O vacancy near the SiO₂/Si₃N₄ interface, 0.2 Å from interface 2 in a-SiO₂, coordinated by 2 Si, EF at the a-Si₃N₄ VBM, chemical potential referenced to O₂ molecules; hybrid DFT (HSE06) (remark: one site in one model; the defect moves or rebonds away from this site; not checked against measurements); formation energy (charge +2): 3.95 eV; formation energy (charge +1): 4.52 eV
O-site N dopant in amorphous InGaZnO (In/Ga/Zn = 1/1/4), parent site O, CN = 3: Ga 1.82 Å, Zn 1.89 Å, Zn 1.92 Å, Fermi level: CBM, references: ½N₂, ½O₂; DFT (r2SCAN) (remark: a learned potential made the glass; not checked against measurements, and a related check on crystals missed; one site in one model; the holes would rather be in the valence band); formation energy (charge +1): 5.80 eV
SiClF₂ adsorbed on the (110) facet of tetragonal-phase MoSi₂ terminated by molybdenum and silicon; r2SCAN+rVV10//rev-vdW-DF2 (remark: the same calculation in rev-vdW-DF2 missed its lab check); formation energy (against HF(g), SiH4(g), HCl(g) and H2(g)): -4.85 eV
NH2NH adsorbed on Ru(0001) precovered with 1.9 (Cp) per nm², 1.59 nm² cell; optB88-vdW//rev-vdW-DF2 (remark: the same calculation in rev-vdW-DF2 missed its lab check on clean surfaces); formation energy (against NH3(g) and H2(g)): 0.41 eV
(N₂)_i in a-InGaZnO₄ (270 K/ps quench), next to a void, where at charge 0 it settles as molecular N₂, both N atoms lacking metal bonds, Fermi level at the bottom of the conduction band, N₂ gas as the reference state; DD-PBE0 (remark: a learned potential made the glass; not checked against measurements; without dispersion; one site in one model); formation energy (charge 0): 1.10 eV
V_Cu in a-Cu₅₀Zr₅₀, mean of the per-site values; PBEsol on r2SCAN geometries (remark: not checked against measurements; a learned potential made the glass; sites were chosen for an easy hop of the host's atom); formation energy (against bulk Cu): 1.22 eV
HCO on Al/Ni-terminated NiAl(110); optB88-vdW//rev-vdW-DF2 (remark: the same calculation in rev-vdW-DF2 missed its lab check); formation energy (against CH4(g), H2O(g) and H2(g)): 1.59 eV
SiIOH on the Si-terminated (110) surface of Mo₃Si; rev-vdW-DF2 (remark: this method missed its lab check); formation energy (against H2O(g), SiH4(g), HI(g) and H2(g)): -2.71 eV
CHCHCHCH adsorbed on N/Ti-terminated TiN(100); rev-vdW-DF2 (remark: this method missed its lab check); formation energy (against CH4(g) and H2(g)): 5.72 eV
adsorbed AlH₃I on Mo(110); rev-vdW-DF2 (remark: this method missed its lab check; some starts fell apart, so it may be short-lived); formation energy (against Al(s), HI(g) and H2(g)): -3.72 eV
near-interface H interstitial at Al₂O₃ on GaN(0001), 3.7 Å into the amorphous Al2O3 from interface 1, the Ga face, (0001), of GaN against Al2O3, bonded to 1 O at charge +1, bonded to 1 Al at charge -1, Fermi level at the VBM of GaN, against H2 molecules; HISS (remark: one site in one model; its depth differs with its charge; not checked against measurements); formation energy (charge +1): -2.62 eV
cyclo[CH(Si)CHCHCHCH] adsorbate on the Si-terminated (111) surface of CoSi₂; r2SCAN+rVV10//rev-vdW-DF2 (remark: the same calculation in rev-vdW-DF2 missed its lab check); formation energy (against SiH4(g), CH4(g) and H2(g)): 5.38 eV
adsorbed NH₂ on Ni(111); rev-vdW-DF2 (remark: this method missed its lab check); formation energy (against NH3(g) and H2(g)): -0.42 eV
O at an interstitial site in amorphous Ga-Zn oxide (Ga:Zn = 2:1 at. ratio), at a site where it rests at charge 0 as a peroxide ion, with O bonded to Ga at 1.89 Å, Ga at 2.00 Å, Zn at 2.45 Å, and O bonded to Zn at 1.97 Å, Ga at 2.07 Å, Fermi level at the conduction band minimum, against ½O2; DD-PBE0 (remark: a learned potential made the glass; not checked against measurements, and a related check on crystals missed; one site in one model); formation energy (charge 0): 1.12 eV; formation energy (charge -2): -2.86 eV
CHCCCHCHC on Ni/Si-terminated NiSi(111); r2SCAN+rVV10//rev-vdW-DF2 (remark: the same calculation in rev-vdW-DF2 missed its lab check); formation energy (against CH4(g) and H2(g)): 8.47 eV
one N atom replacing one O atom in amorphous In-Zn oxide (In:Zn atomic ratio 1:2), O site initially coordinated by four In (2.11, 2.13, 2.26, 2.32 Å), Fermi level at the CBM, chemical potentials from ½N₂ and ½O₂; HSE06 (relaxed in HSE06) (remark: a learned potential made the glass; not checked against measurements, and a related check on crystals missed; one site in one model); formation energy (charge 0): 4.95 eV; formation energy (charge -1): 3.73 eV
adsorbed CHNH₂ on Cu(111); RPBE//rev-vdW-DF2 (remark: the same calculation in rev-vdW-DF2 missed its lab check); formation energy (against CH4(g), NH3(g) and H2(g)): 2.74 eV
O-site N dopant in amorphous InGaZnO (In/Ga/Zn = 3/2/1), host O site with Ga/Zn/Zn/In neighbours originally at 1.87/2.04/2.09/2.10 Å, EF at CB minimum, w.r.t. ½N₂ and ½O₂; HSE06 (relaxed in HSE06) (remark: a learned potential made the glass; not checked against measurements, and a related check on crystals missed; one site in one model; includes a lasting rearrangement of the glass); formation energy (charge +1): 6.19 eV
Mo(HF)(NH) adsorbed on Mo/N-terminated β-Mo2N(001); r2SCAN+rVV10//rev-vdW-DF2 (remark: the same calculation in rev-vdW-DF2 missed its lab check; some starts fell apart, so it may be short-lived); formation energy (against Mo(s), HF(g), NH3(g) and H2(g)): 0.36 eV
NH2NH adsorbed on Rh(111) precovered with 4.0 NH per nm², 1.01 nm² cell; rev-vdW-DF2 (remark: this method missed its lab check on clean surfaces); formation energy (against NH3(g) and H2(g)): 0.94 eV; change in adsorption energy from the clean surface (positive if weaker): 0.49 eV
N on O's site in amorphous In-Ga oxide (In:Ga = 1:5), at an O site originally bonded to Ga at 1.87 Å, Ga at 1.91 Å, Ga at 1.92 Å, Fermi level at the conduction band minimum, against ½N2 and ½O2; DFT (r2SCAN) (remark: a learned potential made the glass; not checked against measurements, and a related check on crystals missed; one site in one model); formation energy (charge +1): 4.81 eV; formation energy (charge -1): 3.84 eV
hydrogen interstitial near the heterointerface of an amorphous HfO₂ film on amorphous Al₂O₃, d = 2.3 Å from interface 2 into a-HfO₂, bonding: 1 O (q = +1), 2 Hf (q = -1), EF = VBM of a-HfO₂, reference: molecular H₂; HISS (remark: one site in one model; its depth differs with its charge; not checked against measurements); formation energy (charge -1): 4.61 eV
O_i in a-In-Ga-Zn-O (In:Ga:Zn = 10:1:1), site average, EF at the conduction-band edge, referenced to ½O₂; DD-PBE0 (remark: a learned potential made the glass; not checked against measurements, and a related check on crystals missed); formation energy (charge 0): 0.92 eV; formation energy (charge -2): -0.84 eV
an interstitial N2 molecule in amorphous In-Ga-Zn oxide (In:Ga:Zn = 5:1:6), at a site beside a void where it rests at charge 0 as an N2 molecule, with N bonded to Zn at 2.42 Å, and N bonded to Zn at 2.36 Å, Fermi level at the conduction band minimum, against N2 gas; HISS (remark: a learned potential made the glass; not checked against measurements; without dispersion; one site in one model; includes a lasting rearrangement of the glass); formation energy (charge 0): 1.80 eV